Simulation summary

Within AMSET without the carriers' screening of phonons (r2SCAN's bands fitted to HSE06's, with spin-orbit coupling), tetragonal Zn2SiS4 [I-4] (temperature: 600, bands: hse06, carriers: holes, doping: 19) is found to have a p-type carrier mobility at 600 K computed with AMSET of 5 cm²/(V s), a hole mobility μh at 600 K along the second-highest-mobility axis (AMSET) of 7 cm²/(V s), a POP share of the total hole scattering rate at 600 K (pure crystal) of 95 %, a 1/τ_POP (holes, pure crystal, 600 K) of 270.9 per ps, an AMSET-calculated mobility at 600 K for a hole concentration of 10¹⁹ cm⁻³ of 4 cm²/(V s) and a hole conductivity σp from AMSET (10¹⁹ holes/cm³, 600 K) of 6 S/cm.
Within AMSET without the carriers' screening of phonons (r2SCAN's bands fitted to HSE06's, with spin-orbit coupling), Cu2CdSiSe2S2 [Pmn21] (temperature: 600, bands: hse06, carriers: holes, doping: 19) is found to have a p-type carrier mobility at 600 K computed with AMSET of 9 cm²/(V s), a hole mobility μh at 600 K along the second-highest-mobility axis (AMSET) of 5 cm²/(V s), a POP share of the total hole scattering rate at 600 K (pure crystal) of 96 %, a 1/τ_POP (holes, pure crystal, 600 K) of 166.2 per ps, an AMSET-calculated mobility at 600 K for a hole concentration of 10¹⁹ cm⁻³ of 8 cm²/(V s) and a hole conductivity σp from AMSET (10¹⁹ holes/cm³, 600 K) of 12 S/cm.
Within AMSET, without screening, in r2SCAN with spin-orbit coupling, hexagonal Sr3Ir(CN)3 [P6_3/m] (temperature: 600, carriers: holes, doping: 19) is found to have a p-type carrier mobility at 600 K computed with AMSET of 0.0 cm²/(V s), an AMSET thermopower at 600 K for 10¹⁹ cm⁻³ hole doping of 598 μV K⁻¹ and a peak thermoelectric power factor (PF) for holes calculated with AMSET at 600 K of 1.9 μW/(cm K²).
Within AMSET without the carriers' screening of phonons (r2SCAN's bands fitted to HSE06's, without spin-orbit coupling), tetragonal HgBeSe2 [I-42d] (temperature: 600, bands: hse06, carriers: holes, doping: 19) is found to have a p-type carrier mobility at 600 K computed with AMSET of 7 cm²/(V s), a hole mobility μh at 600 K along the second-highest-mobility axis (AMSET) of 7 cm²/(V s), a POP share of the total hole scattering rate at 600 K (pure crystal) of 97 %, a 1/τ_POP (holes, pure crystal, 600 K) of 291.6 per ps, an AMSET-calculated mobility at 600 K for a hole concentration of 10¹⁹ cm⁻³ of 7 cm²/(V s) and a hole conductivity σp from AMSET (10¹⁹ holes/cm³, 600 K) of 11 S/cm.
Within AMSET, without screening, in r2SCAN+U with spin-orbit coupling, Ba4Ag2O7 [P21/c] (temperature: 600, carriers: holes, doping: 19) is found to have a p-type carrier mobility at 600 K computed with AMSET of 0.0 cm²/(V s), an AMSET thermopower at 600 K for 10¹⁹ cm⁻³ hole doping of 595 μV K⁻¹ and a peak thermoelectric power factor (PF) for holes calculated with AMSET at 600 K of 2.2 μW/(cm K²).
Within AMSET without the carriers' screening of phonons (r2SCAN's bands fitted to HSE06's, with spin-orbit coupling), monoclinic Mg2ZnTe3 [Cc] is found to have a p-type carrier mobility at 600 K computed with AMSET of 15 cm²/(V s), a peak thermoelectric power factor (PF) for holes calculated with AMSET at 600 K of 9.7 μW/(cm K²), an AMSET thermopower at 600 K for 10¹⁹ cm⁻³ hole doping of 412 μV K⁻¹, a p-type zT_max at 600 K for an assumed κ_lat of 0.44, a hole mobility μh at 600 K along the second-highest-mobility axis (AMSET) of 14 cm²/(V s) and a 1/τ_POP (holes, pure crystal, 600 K) of 143.0 per ps.
Within AMSET without the carriers' screening of phonons (r2SCAN's bands fitted to HSE06's, with spin-orbit coupling), hexagonal NaNbSe2 [P6_3/mmc] is found to have a p-type carrier mobility at 600 K computed with AMSET of 63 cm²/(V s), a peak thermoelectric power factor (PF) for holes calculated with AMSET at 600 K of 29.7 μW/(cm K²), an AMSET thermopower at 600 K for 10¹⁹ cm⁻³ hole doping of 406 μV K⁻¹, a p-type zT_max at 600 K for an assumed κ_lat of 1.10, a hole mobility μh at 600 K along the second-highest-mobility axis (AMSET) of 72 cm²/(V s) and a 1/τ_POP (holes, pure crystal, 600 K) of 38.6 per ps.
Within AMSET without the carriers' screening of phonons (r2SCAN's bands fitted to HSE06's, with spin-orbit coupling), Cu2TeSe3 [Cc] is found to have a p-type carrier mobility at 600 K computed with AMSET of 23 cm²/(V s), a peak thermoelectric power factor (PF) for holes calculated with AMSET at 600 K of 23.7 μW/(cm K²), an AMSET thermopower at 600 K for 10¹⁹ cm⁻³ hole doping of 458 μV K⁻¹, a p-type zT_max at 600 K for an assumed κ_lat of 0.92, a hole mobility μh at 600 K along the second-highest-mobility axis (AMSET) of 26 cm²/(V s) and a 1/τ_POP (holes, pure crystal, 600 K) of 61.7 per ps.
triclinic NbSe2Cl2 [P-1] was studied in AMSET without the carriers' screening of phonons (r2SCAN's bands fitted to HSE06's, with spin-orbit coupling), where its p-type carrier mobility at 600 K computed with AMSET equals 3 cm²/(V s), its peak thermoelectric power factor (PF) for holes calculated with AMSET at 600 K equals 3.0 μW/(cm K²), its AMSET thermopower at 600 K for 10¹⁹ cm⁻³ hole doping equals 508 μV K⁻¹, its p-type zT_max at 600 K for an assumed κ_lat equals 0.17, its hole mobility μh at 600 K along the second-highest-mobility axis (AMSET) equals 1 cm²/(V s) and its 1/τ_POP (holes, pure crystal, 600 K) equals 229.2 per ps.
Within AMSET without the carriers' screening of phonons (r2SCAN's bands fitted to HSE06's, with spin-orbit coupling), tetragonal CuGa5Te8 [P-42m] is found to have a p-type carrier mobility at 600 K computed with AMSET of 46 cm²/(V s), a peak thermoelectric power factor (PF) for holes calculated with AMSET at 600 K of 27.6 μW/(cm K²), an AMSET thermopower at 600 K for 10¹⁹ cm⁻³ hole doping of 337 μV K⁻¹, a p-type zT_max at 600 K for an assumed κ_lat of 0.50, a hole mobility μh at 600 K along the second-highest-mobility axis (AMSET) of 54 cm²/(V s) and a 1/τ_POP (holes, pure crystal, 600 K) of 62.1 per ps.
chalcopyrite AgGaS2 [I-42d] was studied in AMSET without the carriers' screening of phonons (r2SCAN's bands fitted to HSE06's, with spin-orbit coupling), where its p-type carrier mobility at 600 K computed with AMSET equals 6 cm²/(V s), its peak thermoelectric power factor (PF) for holes calculated with AMSET at 600 K equals 10.2 μW/(cm K²), its AMSET thermopower at 600 K for 10¹⁹ cm⁻³ hole doping equals 481 μV K⁻¹, its p-type zT_max at 600 K for an assumed κ_lat equals 0.42, its hole mobility μh at 600 K along the second-highest-mobility axis (AMSET) equals 6 cm²/(V s) and its 1/τ_POP (holes, pure crystal, 600 K) equals 206.3 per ps.
tetragonal In2AsP [I-42d] (temperature: 600, carriers: holes, doping: 19) was studied in AMSET, without screening, in r2SCAN with spin-orbit coupling, where its p-type carrier mobility at 600 K computed with AMSET equals 60 cm²/(V s), its AMSET thermopower at 600 K for 10¹⁹ cm⁻³ hole doping equals 393 μV K⁻¹ and its peak thermoelectric power factor (PF) for holes calculated with AMSET at 600 K equals 35.6 μW/(cm K²).